First-principles data

At the PET-OMat-S (machine-learned potential) level, Ga<sub>3</sub>P<sub>2</sub>Sb (space group I-4m2) shows a volume of 23.7 Å³ per atom.
At the PBEsol level, AuAlS<sub>2</sub> (space group R-3m) shows a mean electron mass of 0.30 electron masses.
At the rMS-RPBEl level, LiZn<sub>2</sub>AlO<sub>4</sub> (space group I-42m) shows a volume of 11.4 Å³ per atom.
According to PET-OMat-S (machine-learned potential), ordered SrBa<sub>0.5</sub>Ca<sub>0.5</sub>MgPAs (space group Cm) has a shear modulus (Hill average) of 23.70 GPa, a Young's modulus (Hill average) of 59.37 GPa, a highest zone-centre vibration of the computed cell of 315.5 cm⁻¹, a Poisson's ratio (Hill average) of 0.253, a longitudinal speed of sound in a polycrystal of 4.476 km/s and a transverse speed of sound in a polycrystal of 2.575 km/s.